r2SCAN meta-GGA gives near-interfacial V_O defect with one S atom added, a-HfO$_{2}$ on a-InGaZn$_{4}$O$_{7}$ (0.2 Å into the amorphous HfO2 from interface 1) (remark: one site in one model; shallow levels aren't counted; includes a wider rearrangement of the stack) a stable charge q between the valence and conduction band edges of a-InGaZn$_{4}$O$_{7}$ of 4 e.